Computed values

With PBEsol, we obtain for ScAuO2 (space group R-3m) an ε(0) of 15.0. With HSE06, we obtain for Lu2Y2GaN5 (space group R-3m) (using the Lu2In2GaN5 cell parameters) a calculated minimum direct band gap of 1.971 eV. With optB88-vdW, we obtain for Y2Pt2Cu (space group Immm) (remark: doubtful: the average over energy may be far from the value at the Fermi level itself, and can even change the other way) a DOS within ~0.2 eV of E_F of 0.572 states/eV per atom. With PET-OMat-S (machine-learned potential), we obtain for InBiO4 (space group C2/c) a bulk modulus K of 115 GPa.